The reaction MoO2Br2 → MoO2Br* + Br* at a full inhibitor layer of bis(dimethylamino)dimethylsilane (bound by SiMe2(NMe2)2 → SiC4H12N* + C2H6N*; 1.1 per nm²), less one molecule per cell, on bare TiN(100) slab (1.78 nm² supercell) was studied in r2SCAN+rVV10 (remark: its electronic state is in doubt), where its Bader charge on the reacting Ti atom in the transition state equals 1.89 e, its Bader charge on the reacting N atom in the transition state equals -1.75 e, its Bader charge on the reacting Mo atom in the transition state equals 1.67 e and its Bader charge on the reacting Br atom in the transition state equals -0.70 e.
The reaction Hf(NMe2)4 → C8H23HfN4* + H* (by C-H scission; Hf(NMe2)4 = tetrakis(dimethylamido)hafnium) at a full inhibitor layer of butylphosphonic acid (bound by BuPO3H2 → PC4H10O3* + H*; 3.8 per nm²), less one molecule per cell, on bare TiSi2 (C54) (001) (1.57 nm² supercell) was studied in r2SCAN+rVV10 (remark: the slab has a lower form), where its Bader charge on the reacting Ti atom in the transition state equals 1.40 e, its Bader charge on the reacting Si atom in the transition state equals -0.62 e, its Bader charge on the reacting C atom in the transition state equals 0.61 e and its Bader charge on the reacting H atom in the transition state equals -0.32 e.
The etch step NF3(g) → F (on 1 Ti) + F (on 2 Ti) + NF (on 1 O), which frees NOF (NF3 breaking its N-F bond) on bare anatase TiO2(101) surface (1.16 nm² surface cell) was studied in r2SCAN+rVV10, where its Bader charge on the reacting Ti atom in the transition state equals 2.37 e, its Bader charge on the reacting O atom in the transition state equals -1.01 e, its Bader charge on the reacting N atom in the transition state equals 0.88 e and its Bader charge on the reacting F atom in the transition state equals -0.56 e.